Within HSE06 on r2SCAN geometries, an O atom (bonded to 2 In and 1 Zn; 3.19 Å from the defect) at interstitial H (charge -1; as H on metal; nearest metals Ga at 1.5 Å, Zn at 2.7 Å, Ga at 2.8 Å, Ga at 3.0 Å and In at 3.0 Å) in a-InGaZnO4 at a low density of 5.24 g/cm³ (remark: such values missed their lab check; a learned potential made the glass; usually not the lowest form at this charge) is found to have a ¹⁷O quadrupolar coupling constant C_Q of 4.85 MHz.
An O atom (bonded to 3 In at 1.99 to 2.17 Å) in amorphous In-Ga oxide (In:Ga = 3:1) (defect-free, quenched sample 4) was studied in r²SCAN (remark: such values missed their lab check; a learned potential made the glass), where its ¹⁷O quadrupolar coupling constant C_Q equals 5.51 MHz and its asymmetry parameter of the nuclear quadrupole interaction equals 0.19.
An O atom (bonded to 3 In; 3.95 Å from the defect) at interstitial H (charge +1; as a hydroxyl; nearest metals In at 2.6 Å, In at 2.7 Å, In at 2.8 Å, Ga at 3.0 Å and In at 3.2 Å) in a-In–Ga–Zn–O with cation ratio In:Ga:Zn = 10:1:1 was studied in r²SCAN (remark: such values missed their lab check; a learned potential made the glass), where its ¹⁷O quadrupolar coupling constant C_Q equals 5.75 MHz and its asymmetry parameter of the nuclear quadrupole interaction equals 0.10.
An O atom (bonded to 4 In at 2.10 to 2.31 Å) in a-In–Ga–Zn–O with cation ratio In:Ga:Zn = 4:1:1 (non-defective cell, melt-quench realization 1) was studied in r²SCAN (remark: such values missed their lab check; a learned potential made the glass), where its ¹⁷O quadrupolar coupling constant C_Q equals -2.15 MHz and its asymmetry parameter of the nuclear quadrupole interaction equals 0.55.